## chromium(II) diphosphate (C2/m, No. 12)
PBEsol results
remark: not the ground state
frequency of the lowest Γ-point optical mode (negative values denote imaginary frequencies): 42.95 cm^-1

## Pb6S5 (C2/m, No. 12), (001) biaxial strain, ε = +1%
r2SCAN results
frequency of the lowest Γ-point optical mode (negative values denote imaginary frequencies): -60.65 cm^-1